DFT results

* polar orthorhombic hafnium oxide in Pca2_1, no. 29, carbon-magnesium pair (C_O–Mg_Hf), charge +1, spin 1/2, on the O site with 3 Hf at a mean 2.10 Å, about C1 symmetry, nucleus: Mg with 6 O at 1.96 to 2.34 Å and 1 C at 2.22 Å, part of the defect, 2.22 Å from the atom with the most spin: r2SCAN on HSE06 geometries (remark: the electron may be partly the host's own; the isotropic part lacks core polarization) isotropic part of the ²⁵Mg hyperfine tensor 0.51 MHz, anisotropic ²⁵Mg hyperfine coupling constant b (A∥ = a + 2b) -0.76 MHz
* Rh in place of one Pd atom in the top plane of the Pd(100) surface: RPBE on rescaled rev-vdW-DF2 geometries (remark: the same calculation in rev-vdW-DF2 missed its lab check on pure metals) formation energy of substitutional Rh on the Pd site (referenced to the elemental solids) 0.63 eV, energy of segregation from the corresponding site 3.9 Å deep to this site (negative if favorable) 0.37 eV